DFT results

crystal, space group, system, method, remark, result
a-InGaZnO₄ (cooling rate 270 K/ps), -, "O atom (of a hydroxyl; neighbours Zn at 2.03 Å (which has 4 O), In at 2.21 Å (6 O), In at 2.62 Å (6 O); H at 0.978 Å; 0.98 Å from the defect) at an O vacancy holding two H (charge +2; as one H on metal and a hydroxyl; the missing O was bonded to 1 In, 1 Ga and 2 Zn; nearest metals Ga at 1.8 Å, Zn at 2.1 Å, In at 2.3 Å, Zn at 2.5 Å and Zn at 3.3 Å)", LAK ΔSCF on r2SCAN geometries, "a learned potential made the glass; without the cell's charged background, about 0.2 eV higher per unit of positive charge", core-electron binding energy shift ΔCEBE of O 1s from the O mean in the defect-free film 0.93 eV
Rh(111) with 1.0 Cl per nm² on its terrace, -, "etch step *RhCl + *Cl → RhCl2(g) (the Rh is an adatom, and takes Cl from the terrace), 0.99 nm² cell", r2SCAN+rVV10, not checked against measurements; a higher saddle may lie on the way; r2SCAN+rVV10's magnetism here may be an artefact, "Ea 0.10 eV; barrier for the reverse step, starting from the adsorbed products 0.30 eV"
amorphous Al₂O₃ with 7.2 OH/nm², -, "reaction O-H* + MoCl5 → O-MoCl4* + HCl at a full inhibitor layer of 1-octanethiol (bound by OctSH + OH* → C8H17S* + H2O; 4.5 per nm²), 1.11 nm² supercell, gas pressure 10 Pa", transition-state theory on HSE06-D3(BJ)//r2SCAN+rVV10, "not checked against measurements; a higher saddle may lie on the way; from a constrained structure, not a true saddle; its electronic state is in doubt; one patch of a glass that a learned potential made; the slab has a lower form; with estimated vibrations", decadic logarithm of the rate coefficient in s⁻¹ for reaction out of the adsorbed state at 400 °C -6.4
amorphous In-Ga oxide (In:Ga = 3:1), -, "O atom (bonded to 4 In; 3.27 Å from the defect) at interstitial H (charge +1; as a hydroxyl; nearest metals Ga at 2.3 Å, In at 2.6 Å, In at 2.8 Å, In at 3.0 Å and In at 3.0 Å)", r2SCAN, "not checked against measurements; a learned potential made the glass; without the cell's charged background, about 0.2 eV higher per unit of positive charge; with the core hole its sign may differ", initial-state O 1s core-level binding energy shift relative to the O average in the defect-free film 0.15 eV; initial-state O 1s core-level binding energy shift relative to the same atom in the defect-free structure -0.01 eV
wurtzite AlN with Zn on 8.33% of the cation sites and Hf on 8.33% of the cation sites, -, "(0001) film at -1% biaxial strain, one quasi-random Al40Zn4Hf4N48 cell", PBEsol, not checked against measurements, "ε11^S (static, ⊥ c) 8.96; static dielectric constant along c at fixed strain 11.86"
amorphous In-Ga-Zn-O (In:Ga:Zn = 3:1:2), -, "O atom (neighbours Zn at 1.98 Å (which has 4 O), In at 2.13 Å (6 O), In at 2.19 Å (6 O), In at 2.23 Å (5 O)), defect-free, melt-quenched sample 2", r2SCAN, not checked against measurements; a learned potential made the glass, initial-state O 1s core-level binding energy shift relative to the O average in the defect-free film -0.54 eV
amorphous In-Zn oxide (In:Zn = 2:1), -, "O atom (bonded to 4 In at 2.17 to 2.23 Å), defect-free, quenched sample 1", r2SCAN, such values missed their lab check; a learned potential made the glass, ¹⁷O quadrupole coupling C_Q (eQV_zz/h) -1.93 MHz; ηQ 0.69
InP (F-43m) with Si on 3.12% of the In sites (6.1×10²⁰ cm⁻³), -, "periodic array of neutral dopants, at the undoped r2SCAN+rVV10 lattice, no spin-orbit coupling", r2SCAN, not checked against measurements, "root-mean-square matrix element for electron scattering by dopants, multiplied by the cell volume, at wavevector transfer 0.93 Å⁻¹ and 0.90 eV from the band edge 200 eV Å³"
amorphous indium gallium oxide with an atomic In:Ga ratio of 1:1, -, "O atom (bonded to 1 In and 2 Ga at 1.84 to 2.08 Å), defect-free, melt-quenched sample 1", LAK on r2SCAN geometries, such values missed their lab check; a learned potential made the glass, ¹⁷O quadrupole coupling C_Q (eQV_zz/h) 5.31 MHz
OH-terminated a-MoO₃ (4.1 OH/nm²) as a model for molybdenum native oxide, -, "reaction C2H5O* → C2H4 + OH* at a full inhibitor layer of ethanol (bound by EtOH + OH* → C2H5O* + H2O; 3.4 per nm²), cell footprint 1.46 nm²", optB88-vdW//r2SCAN+rVV10, "r2SCAN+rVV10 missed its lab check on layers' densities and losses; from a constrained structure, not a true saddle; one patch of a glass that a learned potential made", Ea 1.41 eV
Y(EtCp)3 adsorbed on bare Cu(111), -, "coverage 0.67 per nm², intact", r2SCAN+rVV10, -, length of the shortest adsorbate-to-surface C-Cu bond 2.33 Å; largest Y-C bond length change upon adsorption 0.144 Å; maximum adsorption-induced C–C bond length change 0.016 Å
surface-chlorinated monoclinic HfO₂(-111) (Cl coverage: 9.2 atoms/nm²), -, "reaction Hf* + 4 Cl* + 2 HI(g) → Hf vacancy + HfCl2I2(g) + 2 HCl(g) at a top Hf atom (originally bonded to 4 O and 3 Cl), simulation cell with a 1.31 nm² cross-section parallel to the surface", rev-vdW-DF2//r2SCAN+rVV10, r2SCAN+rVV10 missed its lab check on which materials etch; includes the strain of a crowded layer; may include a rearrangement of the surface, overall reaction energy per atom removed 1.09 eV
hexagonal Ru, #194, "hydrogen in an interstitial position, p(H₂) = 1 bar, compound formation neglected", r2SCAN, -, log₁₀ solubility of H (H/host atomic ratio) at 100 °C -7.4; log₁₀ solubility of H (H/host atomic ratio) at 400 °C -5.7; log₁₀ solubility of H (H/host atomic ratio) at 800 °C -4.8
amorphous In-Ga-Zn-O (In:Ga:Zn = 4:1:1), -, "O atom (neighbours Zn at 1.92 Å (which has 4 O), In at 2.16 Å (6 O), In at 2.17 Å (6 O), In at 2.24 Å (5 O)), non-defective cell, melt-quench realization 4, spectrum broadened by 1 eV, photon energies calibrated using the experimental ZnO peak", r2SCAN with a full core hole, such values missed their lab check; a learned potential made the glass, photon energy at which the O K-edge absorption cross section first reaches 0.25 Mb 532.15 eV; center of mass of the O K-edge XAS spectrum between 528 and 548 eV 538.14 eV; energy position of peak 1 of 3 in the O K-edge X-ray absorption near-edge structure 533.6 eV; position of the 2nd of 3 oxygen K-edge absorption peaks 536.5 eV; energy of the 3rd of 3 peaks in the O K-edge XAS spectrum 538.2 eV
amorphous In-Ga-Zn-O (In:Ga:Zn = 5:1:3), -, "O atom (neighbours Zn at 2.05 Å (which has 4 O), In at 2.15 Å (6 O), In at 2.21 Å (5 O), In at 2.27 Å (6 O); 2.4 Å from the defect) at an O vacancy (charge +2; the missing O was bonded to 4 In; nearest metals In at 2.2 Å, In at 2.4 Å, In at 2.4 Å, In at 2.4 Å and Zn at 3.6 Å), 1 eV smearing, energy calibration from the experimental ZnO peak position", LAK with a full core hole on r2SCAN geometries, not checked against measurements; a learned potential made the glass, "O K-edge XANES peak height (absolute cross section, peak 1 of 3) 1.06 Mb; peak absorption cross section at the oxygen K edge (2nd peak out of 3) 0.79 Mb; O K-edge absorption cross section at the 3rd of 3 peaks 0.34 Mb"
ligand-exchange pathway from IrF₆ + BH₃ to IrHF₅ + BH₂F in the gas phase, -, -, ωB97M-V on a saddle from the learned potential OrbMol-v2, not checked against measurements; DFT didn't confirm this saddle; strong spin-orbit coupling is left out, "transition-state electronic energy relative to the separated reactants (quartet path, step 1 of 2) -35.1 kJ/mol"